Calculated properties

Crystal & Symmetry & System & Method & Result \\
\hline
AuGaSe$_2$(1 0 1) surface & P4$_2$/m, no. 84 & 8.8 Å slab & DFT (LDA) & ionization potential 6.06 eV \\
Ge$_{11}$Si & C2, no. 5 & tin-on-silicon substitution, site fraction 1/4 & BEEF-vdW & theoretical gap between filled and empty levels 0.087 eV \\